* (10-10)-oriented MnNbP2 surface (space group P-3m1), thickness t = 11.5 Å: DFT (PBE) magnetic moment 0.67 μB per atom
* (001)-oriented fcc Co surface, thickness t = 3.5 Å: RPBE magnetic moment 1.78 μB per atom